Simulation summary

Task: estimate the r2SCAN+rVV10 result for a chlorine atom occupying an oxygen lattice site (4-fold site) in CaSc2MoO6 (R3) (1 in 24).
Answer: net μ_spin per cell 9 μ_B and max. atomic spin moment m_s 1.817 μ_B

Q: What does r²SCAN give for a neutral gadolinium antisite on the ruthenium site in Sr2GdRuO6 (P21/c) (40-atom cell) (remark: not the ground state)?
A: The net μ_spin per cell is 42 μ_B and the max. atomic spin moment m_s is 6.741 μ_B.

Q: What does GGA-PBEsol give for a neutral Nb-on-Hf antisite in AlHfNbO6 (P42nm) (36-atom cell)?
A: The net μ_spin per cell is 1 μ_B and the max. atomic spin moment m_s is 0.265 μ_B.

Task: estimate the r2SCAN+D3(BJ) result for a neutral copper antisite on the aluminum site in CuInAl4O8 (F-43m) (56-atom cell).
Answer: net μ_spin per cell 2 μ_B and max. atomic spin moment m_s 0.544 μ_B

Q: What does CAM-B3LYP give for the neutral potassium self-interstitial in potassium indium tungstate (KInW2O8) (P-3m1) (36-atom cell)?
A: The net μ_spin per cell is 1 μ_B and the max. atomic spin moment m_s is 0.060 μ_B.

Task: estimate the AM05 result for a tantalum atom occupying a zinc lattice site in wurtzite zinc sulfide (1 in 18) (remark: doubtful: the moment doesn't fit the electron count, so bands are partly filled on this k-mesh).
Answer: net μ_spin per cell 2.751 μ_B and max. atomic spin moment m_s 1.451 μ_B

Task: estimate the r²SCAN result for a strontium atom occupying a potassium lattice site in CsK2ScP2O8 (P-3m1) (1 in 4) (remark: doubtful).
Answer: net μ_spin per cell 0.440 μ_B and max. atomic spin moment m_s 0.445 μ_B

Task: estimate the r²SCAN result for a gold atom occupying a magnesium lattice site in cubic magnesium peroxide (1 in 16).
Answer: net μ_spin per cell 1 μ_B and max. atomic spin moment m_s 0.479 μ_B

Q: What does r2SCAN+D3(BJ)-ATM give for a gold atom occupying a beryllium lattice site in β-beryllium oxide (1 in 32)?
A: The net μ_spin per cell is 1 μ_B and the max. atomic spin moment m_s is 0.452 μ_B.

Q: What does r²SCAN give for a bismuth atom occupying a selenium lattice site (site 3 of 4) in MgCd5Se4Te2 (P3m1) (1 in 12) (remark: doubtful: the moment doesn't fit the electron count, so bands are partly filled on this k-mesh)?
A: The net μ_spin per cell is 0.747 μ_B and the max. atomic spin moment m_s is 0.247 μ_B.

Q: What does HSE give for a neutral yttrium monovacancy (6-fold site) in Y2SSe2 (Cmcm) (30-atom cell) (remark: doubtful)?
A: The net μ_spin per cell is 1 μ_B and the max. atomic spin moment m_s is 0.149 μ_B.

Q: What does HLE17 give for a silicon atom occupying an antimony lattice site in Cs2SbSnH (P-1) (1 in 6)?
A: The net μ_spin per cell is 1 μ_B and the max. atomic spin moment m_s is 0.253 μ_B.